{"compound": "thermal ALD of TiSi2 on Si-terminated C49-TiSi2(021) (axes a < c < b) from Ti(C6H6)2, then SiHCl3, then H2", "system": "doses: 10 Pa for 2 s then 100 Pa for 10 s then 100 Pa for 10 s, with 5 s purges", "method": "a mean-field microkinetic model on optB88-vdW//rev-vdW-DF2 (worse than guessing on published processes)", "remark": "this model missed its lab check; growth from the precursor alone may be false; the model has no sink for the precursor's carbon, so any that stays limits growth; some by-products' volatility is assumed; etching, with solid SiC favoured; that may be false, as this functional puts deposition too far uphill; etching may be this functional's error", "net Si loading per cycle at T = 400 °C [atoms/nm²]": -0.49, "net Ti loading per cycle at T = 400 °C [atoms/nm²]": -0.24}
{"compound": "thermal ALD of Ti5Si3 on Si/Ti-terminated Ti5Si3(0001) from TiCpCl3, then SiH2I2", "system": "doses: 10 Pa for 2 s then 100 Pa for 10 s, with 5 s purges", "method": "a mean-field microkinetic model on rev-vdW-DF2 (worse than guessing on published processes)", "remark": "this model missed its lab check; the model has no sink for the precursor's carbon, so any that stays limits growth; etching, with solid SiC favoured; that may be false, as this functional puts deposition too far uphill; etching may be this functional's error", "net Si loading per cycle at T = 300 °C [atoms/nm²]": -0.34, "net Ti loading per cycle at T = 300 °C [atoms/nm²]": -0.57}
{"compound": "thermal ALD of TaSi2 on Si-terminated TaSi2(10-12) from TaH3Cp2, then SiH3N(CH3)2", "system": "doses: 10 Pa for 2 s then 100 Pa for 10 s, with 5 s purges", "method": "a mean-field microkinetic model on RPBE//rev-vdW-DF2 (worse than guessing on published processes)", "remark": "this model missed its lab check; the model has no sink for the precursor's carbon, so any that stays limits growth; saturation is unsure, as dense layers rebuild the surface; no growth of TaSi2; that may be false, as this functional puts deposition too far uphill", "net Si loading per cycle at T = 200 °C [atoms/nm²]": 0.00, "net Ta loading per cycle at T = 200 °C [atoms/nm²]": 0.00, "net Si loading per cycle at T = 300 °C [atoms/nm²]": 0.00, "net Ta loading per cycle at T = 300 °C [atoms/nm²]": 0.00, "net Si loading per cycle at T = 400 °C [atoms/nm²]": 0.00, "net Ta loading per cycle at T = 400 °C [atoms/nm²]": 0.00}
{"compound": "thermal ALD of ZrSi2 on Si-terminated ZrSi2(021) (axes c < a < b) from ZrCpCl3, then Si2H6", "system": "doses: 10 Pa for 2 s then 100 Pa for 10 s, with 5 s purges", "method": "a mean-field microkinetic model on r2SCAN+rVV10//rev-vdW-DF2 (worse than guessing on published processes)", "remark": "this model missed its lab check; the model has no sink for the precursor's carbon, so any that stays limits growth; no growth of ZrSi2, with solid SiC favoured; that may be false, as this functional puts deposition too far uphill", "net Si loading per cycle at T = 400 °C [atoms/nm²]": 0.00, "net Zr loading per cycle at T = 400 °C [atoms/nm²]": 0.00}